Calculated properties

| Crystal | Symmetry | Method | Result |
|---|---|---|---|
| ordered ZnTe0.2Se0.8 | No. 119 | r²SCAN+rVV10 | crystal elongation from the Wulff construction 1; equilibrium crystal shape (ECS) flatness 1.02; fractional area of the dominant set of symmetry-equivalent faces on the Wulff polyhedron 67 %; surface energy weighted by Wulff facet area fractions 0.50 J m⁻²; nanoparticle formation energy (size 5 nm) -0.657 eV/atom; sphericity of the Wulff shape 0.905 |
| Ti2GaN MAX phase | - | DFT (r2SCAN) | crystal elongation from the Wulff construction 1.41; equilibrium crystal shape (ECS) flatness 1; fractional area of the dominant set of symmetry-equivalent faces on the Wulff polyhedron 45 %; surface energy weighted by Wulff facet area fractions 2.01 J m⁻²; nanoparticle formation energy (size 5 nm) -1.117 eV/atom; sphericity of the Wulff shape 0.93 |
| φ-AgIn2 | No. 140 | r²SCAN+rVV10 | crystal elongation from the Wulff construction 1.04; equilibrium crystal shape (ECS) flatness 1; surface energy weighted by Wulff facet area fractions 0.80 J m⁻²; nanoparticle formation energy (size 5 nm) 0.085 eV/atom; sphericity of the Wulff shape 0.98; area fraction of {001} facets in the Wulff shape 1.8 % |
| Ti7Te | Fm-3m | DFT (r2SCAN) | crystal elongation from the Wulff construction 1; equilibrium crystal shape (ECS) flatness 1; surface energy weighted by Wulff facet area fractions 1.54 J m⁻²; nanoparticle formation energy (size 5 nm) 0.088 eV/atom |